First-principles data

The (001) surface of CoGa2Al6 (space group Immm) (6.2 Å film) was studied in LDA, where its DOS near EF (about ±0.2 eV) equals 0.424 states/eV per atom.
Within MS0, the (101) surface of NbNi4Al5 (space group P4/mmm) (8.4 Å film) is found to have a DOS near EF (about ±0.2 eV) of 0.553 states/eV per atom.
Within HSE06, HfTiNi2 (space group R-3m) is found to have a DOS near EF (about ±0.2 eV) of 0.375 states/eV per atom and a ⟨vF⟩ of 3.354 10⁵ m/s.
Within PBEsol, V_Cu⁰ (4-fold site) in La2PdCu3Al4 (space group P-4m2, No. 115) (40-atom cell) is found to have a DOS near EF (about ±0.4 eV) of 0.638 states/eV per atom.
Ca_Nb in Nb2AlC MAX phase (space group P6_3/mmc, No. 194) (6.25% Ca) was studied in r2SCAN, where its unit cell dimension a equals 3.125 Å, its c-axis lattice parameter equals 14.05 Å, its average distance from the dopant site to its 3 nearest neighbors equals 2.389 Å and its change in cell volume per atom equals 2.176 %.
the Y6RhZn5(010) surface (space group Cmmm, No. 65) (22.2 Å film) was studied in HISS, where its workfunction equals 3.6 eV.
RuFeSi (space group Cmcm, No. 63) was studied in PBEsol, where its DOS near EF (about ±0.4 eV) equals 0.905 states/eV per atom, its spin polarization near the Fermi level equals -19.65 %, its arithmetic mean of the Voigt and Reuss shear moduli equals 99.69 GPa, its Hill-averaged Young's modulus equals 261.6 GPa, its maximum spin magnetic moment on a single atom equals 1.813 μ_B and its ν_VRH equals 0.312.
B_i⁰ in Sc2HfIr2 (space group P-3m1, No. 164) (45-atom cell) was studied in r2SCAN, where its largest displacement of a host atom equals 0.518 Å.
Zr_i⁰ in ordered Hf0.25Zr0.75Se2 (space group R-3m, No. 166) (24-atom cell, from the pure elements) was studied in rev-vdW-DF2 (remark: doubtful: it includes the strain energy of another functional's geometry), where its defect formation energy equals -1.7 eV.
A two-dimensional crystal of Pt3SeS5 (space group Cm, No. 8) (1 layer) was studied in rev-vdW-DF2 (remark: doubtful: it includes the strain energy of another functional's geometry), where its formation energy equals -0.4 eV/atom.
Within r2SCAN, Cs2TiSb2 (space group Ibam, No. 72) is found to have a unit cell dimension a of 8.193 Å, a b-axis length of 15.52 Å and a c-axis lattice parameter of 7.100 Å.
the AgZnGaTe3(010) surface (space group Cm, No. 8) (10.8 Å film) was studied in PBEsol+D3(BJ), where its valence band maximum below the vacuum level equals 5.1 eV.
C_N (4-fold site) in Hf4N5 (space group I4/m, No. 87) (1 in 20) was studied in vdW-DF (remark: doubtful: it includes the strain energy of another functional's geometry), where its substitutional energy equals 2.6 eV.
Within PBEsol, a neutral Ag vacancy in Ag2Ga2STe3 (space group C2) (32-atom cell, from the pure elements) is found to have a defect formation energy of 0.6 eV.
Within LDA, a two-dimensional crystal of digallium pentatelluride (Ga2Te5) (space group C2/m, No. 12) (2 layers) is found to have a valence band maximum below the vacuum level of 5.1 eV.
Within LDA+U, Rh_Pd in delafossite PdCoO2 (space group R-3m, No. 166) (1 in 7) is found to have a DOS near EF (about ±0.4 eV) of 0.259 states/eV per atom.
Within r2SCAN, Sc2IrInO8 (space group Cmmm, No. 65) is found to have a unit cell dimension a of 6.635 Å, a b-axis length of 6.752 Å and a c-axis lattice parameter of 6.464 Å.
Ga_In in Mg6PtIn2 (space group P31m, No. 157) (1 in 12) was studied in HSEsol, where its DOS near EF (about ±0.4 eV) equals 0.311 states/eV per atom.
Within HSE06+D3, a two-dimensional crystal of mercuric bromide (HgBr2) (space group P-3m1, No. 164) (1 layer) is found to have a nearest-neighbor distance averaged over all atoms of 2.829 Å, a height difference Δz between the highest and lowest atoms of 3.151 Å and a unit cell dimension a of 4.071 Å.
Within PET-OMat-S (machine-learned potential), VWRu (space group P4/nmm, No. 129) is found to have a bulk modulus K of 240 GPa.
the AgZn2BO4(100) surface (space group I-42m, No. 121) (4.7 Å film) was studied in PBEsol, where its computed lowest direct bandgap equals 1.116 eV.
W_Al in aluminum antimonide (AlSb) (1 in 27) was studied in DSH, where its total magnetization of the cell equals 1 μ_B and its maximum spin magnetic moment on a single atom equals 0.882 μ_B.
A (11-20)-oriented film of Ti2GaN (about 9 Å thick (on the ordered crystal's own axes)) was studied in PBEsol, where its unit cell dimension a equals 5.136 Å, its b-axis length equals 6.875 Å, its nearest-neighbor distance averaged over all atoms equals 2.167 Å and its height difference Δz between the highest and lowest atoms equals 7.320 Å.
Within HSE06, Li_i⁰ in Mn2VPO7 (space group Cm, No. 8) (33-atom cell) is found to have a largest displacement of a host atom of 0.879 Å.